Computed values

Formula & Space group & Case & Method & Result \\
\hline
InSnSiSb & P4/nmm & - & r2SCAN+rVV10 & volume 27.0 Å³/atom \\
AgBiI & P-3m1 & - & optB86b-vdW & net magnetic moment 0.00 μB/atom \\
Ga₃P₄ & P3 & - & r2SCAN+rVV10 & net magnetic moment 0.00 μB/atom \\
CoBi₃ & P-3m1 & double counting: fixed, bands: r2scan, kelvin: 600 & r2SCAN+DMFT at 600 K with a fixed double counting & magnetic ions' share of the states at the poorer edge of the gap by DMFT, taken as 0 if there is no gap or a wide band sets it 0.00 % \\
Mg₃InC & Pm-3m & - & the learned potential PET-MAD, at its own relaxed structure and not DFT's & volume in a learned potential, at its own relaxed structure 17.98 Å³ per atom; formation energy in a learned potential, at its own relaxed structures 0.109 eV per atom; energy above rivals in a learned potential, at its own relaxed structures 208 meV per atom \\
SrNiN & Pnma & - & r²SCAN & formation energy -0.65 eV/atom \\
Sc₂SiSe₅ & C2/m & - & r2SCAN+rVV10 & density 4.24 g/cm³; energy above competing phases 9 meV/atom; cohesive energy 4.76 eV/atom \\
Ti₂MoCo₄Al & P4/mmm & - & r²SCAN & shear modulus 95 GPa; Young's modulus 242 GPa \\
BiGaTiS₅ & P-1 & - & r2SCAN+rVV10 & density 4.57 g/cm³; energy above competing phases 90 meV/atom; cohesive energy 4.11 eV/atom \\
Li₂Fe₂Os₂O₉(10-11) surface & P-3c1 & - & r²SCAN & surface energy 1.14 J/m2 \\
K₂TiO₂Te & Cmcm & - & HSE06 & calculated least direct gap 2.91 eV \\
ScMoO₂ & P-1 & - & r²SCAN & density 5.88 g/cm³; energy above competing phases 124 meV/atom; cohesive energy 6.52 eV/atom; states at Fermi level 0.14 per eV per atom \\
Ba₄CuN₃ & P-1 & - & r²SCAN & formation energy -0.55 eV/atom \\
GaRuO3 & R32 & - & r²SCAN & calculated band gap 0.21 eV \\
Au₂Sc₂SnS₄ & Cm & - & r2SCAN+rVV10 & density 6.54 g/cm³; energy above competing phases 54 meV/atom; cohesive energy 4.83 eV/atom; states at Fermi level 0.07 per eV per atom \\
Zn₂ZrGeN₄ & Cm & - & r²SCAN & formation energy -0.70 eV/atom \\